First-principles data

1. palladium (No. 225), (1 1 1)-oriented surface, 17.9 Å film: PBEsol mean distance to the nearest neighbour 2.735 Å, distance between the film's outermost nuclei 15.64 Å, shortest distance between two atoms 2.732 Å
2. B1 zinc oxide, (1 1 0)-oriented surface, 10.6 Å film: PBE work function 5.04 eV; vs experiment: ZnO (wurtzite, P63mc): work function = 4.5 eV (nominal, varies with doping and surface)
3. In6TeSSe4 (Cm), sheet, 1 layer: PBE+D3(BJ) mean distance to the nearest neighbour 2.643 Å, height between the outermost atoms 5.656 Å, lattice constant a 4.043 Å, lattice constant b 20.90 Å
4. HfS2Te2Zr (No. 6), substitutional As impurity at the S site (AsS) (site 2 of 4), 25% As: PBE+D3(BJ) density of states within about 0.4 eV of the Fermi level 0.304 states/eV per atom
5. CuPt-ordered AsIn2Sb (No. 160), substitutional Ga impurity at the In site (GaIn) (next to 3 As and 1 Sb), 1 in 14: SevenNet-0 (machine-learned potential) substitution energy -0.03 eV
6. Hf2N6VZr3 (No. 5): HSE06 theoretical band gap 0.00 eV
7. Al2NP (No. 156), (11-20)-oriented surface, 5.2 Å film: PBEsol ionization energy 5.38 eV
8. 3R-niobium disulfide, two-dimensional structure, 3 layers: LDA work function 6.37 eV